Simulation summary

Formula  Symmetry  Method  Result
Mn3Co  P63/mmc  vdW-DF2  density of states within about 0.2 eV of the Fermi level 1.266 states/eV per atom
IrB2  P63/mmc, #194  r²SCAN+SOC  volume 9 Å³/atom
CuHf2Sb3  P-4m2, #115  LDA  density of states within about 0.2 eV of the Fermi level 0.560 states/eV per atom
SrCdSn  P63mc, #186  r2SCAN  lowest optical phonon at the zone centre (negative if imaginary) 66.35 cm⁻¹